Au4Ba2MgSb3 (space group P-4m2, tetragonal) | r²SCAN+rVV10 | interband contribution to ε_2 at 0.5 eV: 30 | interband contribution to ε_2 at 0.75 eV: 30 | interband contribution to ε_2 at 1 eV: 22 | interband contribution to ε_2 at 1.25 eV: 15 | interband contribution to ε_2 at 1.5 eV: 14 | interband contribution to ε_2 at 2 eV: 20
Pd5AgBi (space group P4/mmm) | r²SCAN | interband contribution to ε_2 at 3 eV: 11 | interband contribution to ε_2 at 5 eV: 4.9
AsLa2Pd4Sb3 (space group P-4m2, tetragonal) | r²SCAN | interband contribution to ε_2 at 3 eV: 11 | interband contribution to ε_2 at 5 eV: 7.6
Ca2SSb (space group R-3m, rhombohedral) | r²SCAN+rVV10 | interband contribution to ε_2 at 3 eV: 3.2 | interband contribution to ε_2 at 5 eV: 6.2
TiCu4Al (space group Cmmm) | r²SCAN | interband contribution to ε_2 at 0.5 eV: 22 | interband contribution to ε_2 at 0.75 eV: 22 | interband contribution to ε_2 at 1 eV: 25 | interband contribution to ε_2 at 1.25 eV: 25 | interband contribution to ε_2 at 1.5 eV: 28 | interband contribution to ε_2 at 2 eV: 21
In3MgRhSc (space group Pmma, orthorhombic) | r²SCAN | interband contribution to ε_2 at 0.5 eV: 28 | interband contribution to ε_2 at 0.75 eV: 30 | interband contribution to ε_2 at 1 eV: 40 | interband contribution to ε_2 at 1.25 eV: 35 | interband contribution to ε_2 at 1.5 eV: 33 | interband contribution to ε_2 at 2 eV: 29
Sc2Ir5GeB2 (space group P4/mbm) | r²SCAN | interband contribution to ε_2 at 3 eV: 17 | interband contribution to ε_2 at 5 eV: 13
AsCuTe (space group C2/m, monoclinic) | r²SCAN | interband contribution to ε_2 at 3 eV: 9.0 | interband contribution to ε_2 at 5 eV: 9.9
Ag2Ca3Pt (space group Cmmm, orthorhombic) | r²SCAN | interband contribution to ε_2 at 3 eV: 4.8 | interband contribution to ε_2 at 5 eV: 4.3
Ti2Fe3Ir (space group P63/mmc) | r²SCAN | interband contribution to ε_2 at 0.5 eV: 92 | interband contribution to ε_2 at 0.75 eV: 64 | interband contribution to ε_2 at 1 eV: 38 | interband contribution to ε_2 at 1.25 eV: 37 | interband contribution to ε_2 at 1.5 eV: 36 | interband contribution to ε_2 at 2 eV: 27
As2LaRh (space group R-3m, rhombohedral) | r²SCAN | interband contribution to ε_2 at 0.5 eV: 35 | interband contribution to ε_2 at 0.75 eV: 38 | interband contribution to ε_2 at 1 eV: 31 | interband contribution to ε_2 at 1.25 eV: 27 | interband contribution to ε_2 at 1.5 eV: 26 | interband contribution to ε_2 at 2 eV: 19
Co2ZnZr8 (space group C2/m, monoclinic) | r²SCAN | interband contribution to ε_2 at 0.5 eV: 66 | interband contribution to ε_2 at 0.75 eV: 53 | interband contribution to ε_2 at 1 eV: 43 | interband contribution to ε_2 at 1.25 eV: 38 | interband contribution to ε_2 at 1.5 eV: 34 | interband contribution to ε_2 at 2 eV: 25
AgAl4PtY2 (space group Amm2, orthorhombic) | r²SCAN | interband contribution to ε_2 at 3 eV: 13 | interband contribution to ε_2 at 5 eV: 8.5
AsLa2S (space group R-3m, rhombohedral) | r²SCAN+rVV10 | interband contribution to ε_2 at 0.5 eV: 4.4 | interband contribution to ε_2 at 0.75 eV: 1.2 | interband contribution to ε_2 at 1 eV: 0.53 | interband contribution to ε_2 at 1.25 eV: 0.34 | interband contribution to ε_2 at 1.5 eV: 0.31 | interband contribution to ε_2 at 2 eV: 1.3
Ag4Pt (space group R-3m, rhombohedral) | r²SCAN | interband contribution to ε_2 at 3 eV: 5.3 | interband contribution to ε_2 at 5 eV: 4.7
MgZrZnAl (space group Pmmm) | r²SCAN | interband contribution to ε_2 at 0.5 eV: 26 | interband contribution to ε_2 at 0.75 eV: 26 | interband contribution to ε_2 at 1 eV: 21 | interband contribution to ε_2 at 1.25 eV: 17 | interband contribution to ε_2 at 1.5 eV: 17 | interband contribution to ε_2 at 2 eV: 16
NOs2Zr4 (space group Fd-3m, cubic) | r²SCAN | interband contribution to ε_2 at 3 eV: 17 | interband contribution to ε_2 at 5 eV: 11
Au3Pd4Zr (space group I4/mmm, tetragonal) | r²SCAN | interband contribution to ε_2 at 3 eV: 17 | interband contribution to ε_2 at 5 eV: 6.2
Nd3Ni6Si2 (space group Im-3m) | r²SCAN | interband contribution to ε_2 at 0.5 eV: 67 | interband contribution to ε_2 at 0.75 eV: 58 | interband contribution to ε_2 at 1 eV: 35 | interband contribution to ε_2 at 1.25 eV: 31 | interband contribution to ε_2 at 1.5 eV: 50 | interband contribution to ε_2 at 2 eV: 24
CaAgZn (space group Ima2) | r²SCAN | interband contribution to ε_2 at 3 eV: 5.8 | interband contribution to ε_2 at 5 eV: 3.3
In2Sc (space group I4_1/amd, tetragonal) | r²SCAN | interband contribution to ε_2 at 3 eV: 14 | interband contribution to ε_2 at 5 eV: 8.0
Ag2Br9Cs3Pd (space group P-3m1, trigonal) | r²SCAN+rVV10 | interband contribution to ε_2 at 0.5 eV: 22 | interband contribution to ε_2 at 0.75 eV: 22 | interband contribution to ε_2 at 1 eV: 13 | interband contribution to ε_2 at 1.25 eV: 8.1 | interband contribution to ε_2 at 1.5 eV: 5.6 | interband contribution to ε_2 at 2 eV: 2.7
MgHfPt2 (space group Fm-3m) | r²SCAN | interband contribution to ε_2 at 0.5 eV: 75 | interband contribution to ε_2 at 0.75 eV: 51 | interband contribution to ε_2 at 1 eV: 14 | interband contribution to ε_2 at 1.25 eV: 5.9 | interband contribution to ε_2 at 1.5 eV: 3.6 | interband contribution to ε_2 at 2 eV: 3.6
AgCu3Sc4 (space group Pmmm, orthorhombic) | r²SCAN | interband contribution to ε_2 at 0.5 eV: 79 | interband contribution to ε_2 at 0.75 eV: 25 | interband contribution to ε_2 at 1 eV: 9.6 | interband contribution to ε_2 at 1.25 eV: 7.3 | interband contribution to ε_2 at 1.5 eV: 6.4 | interband contribution to ε_2 at 2 eV: 6.5